DFT results

Compound; Symmetry; System; Functional; Remark; Electron affinity [eV]
Hf4PtS10; C2/m; sheet, 1 layer; HSE06+D3(BJ); doubtful: the run may have ended in a false, metastable or unconverged electronic or spin state; 4.76
monoclinic KAgInCl6; No. 5; (1 0 0) face, 13.8 Å thick film; r²SCAN; -; 6.73
Sc2Se3; R-3m; sheet, 3 layers; HSE06+D3; -; 4.70
trigonal Ga2BP3; No. 156; (11-20) face, 5.4 Å thick film; HISS; -; 5.07